Calculated properties

[r2SCAN] Si19C4 (P-43n, No. 218): formation energy = 0.19 eV per atom
[PBEsol] RbSrAsO3 (P213): formation energy = -2.03 eV per atom
[r2SCAN+rVV10] Zn3Ga4Hf8N8S2Cl4 (P-3, No. 147): formation energy = -1.54 eV per atom
[r2SCAN] MoGaSi (Fdd2, No. 43): formation energy = -0.26 eV per atom